Within r2SCAN+U, Mo4O3(PO4)2 (P-1) is found to have a magnetization M of 0.00 μ_B/atom. Within r2SCAN, the (101) surface of Cs3SI (P4/nmm) is found to have an IP of 3.25 eV. SnNbO3F (Pna21) was studied in G₀W₀@r2SCAN, before the exciton, where its computed fundamental gap from G0W0 without electron–hole interaction equals 4.18 eV. Within r2SCAN+rVV10, VSCl (I41md) is found to have an incompressibility of 49 GPa. SrSc3As3 (Cmcm) was studied in r2SCAN (remark: the magnetic order is undecided), where its magnetization M equals 0.20 μ_B/atom. Y2Mg4C3Se (P21/m) was studied in r2SCAN, where its mean atomic volume equals 17.7 Å³/atom. Cu2RuS3 (C2/m) was studied in r2SCAN+rVV10, where its mean atomic volume equals 15.7 Å³/atom. γ-Ti3O5 was studied in r2SCAN+U, where its E_f equals -3.21 eV per atom. In the lab, Ti3O5 (C2/m) shows a formation enthalpy of -2459.4 kJ/mol (298 K).